Simulation summary

Crystal	Space group	Case	Method	Remark	Result
cubic PtAs₂ (platinum diarsenide)	Pa-3	arsenic-site vacancy	r²SCAN with HSE06 band edges	further charges may be stable	unpaired electrons (charge 0) 1; unpaired electrons (charge -1) 0.00
Cd2OS	I-42d	O migration by the vacancy mechanism, charge: -2, path: the easiest	HSE06 on a learned potential's paths	-	migration barrier 1.75 eV
ZrCuSiAs-type LaZnAsO	P4/nmm	Al on Zn's site	r²SCAN with HSE06 band edges	-	transition level above valence band (+1/0) 1.30 eV; transition level below conduction band (+1/0) 0.01 eV
aragonite (calcium carbonate)	-	interstitial lithium, optimal growth conditions for forming the defect	r²SCAN with HSE06 band edges	-	formation energy with Fermi level in mid gap 0.79 eV
Ti1.5Nb0.5GaC	P63/mmc	random alloy	r2SCAN	-	formation energy -0.81 eV per atom
Ga2GeS	I-42d	(110) surface, ending in Ga2GeS over Ga2GeS, from the bulk band edges	r2SCAN	-	electron affinity 4.01 eV
AgHg2BS4	Pmn21	(110) surface, ending in Ag over S, from the bulk band edges	HSE06	-	electron affinity 4.31 eV
rhombohedral Bi₄F₁₅	R-3c	-	r2SCAN	-	net spin moment (with spin-orbit coupling) 0.59 μB per formula unit